Computed values

Compound	Space group	Functional	Average volume per atom [Å³ per atom]
Zr12Co2AlInSb2	P-6, No. 174	PBEsol	20.3
TaW5Nb2C6	Pm	PET-OMat-S (machine-learned potential)	11.8
L1₀-ordered AgAu	-	SCAN	16.9
α-NaAlO2	R-3m	MACE-MPA-0 (machine-learned potential)	9.8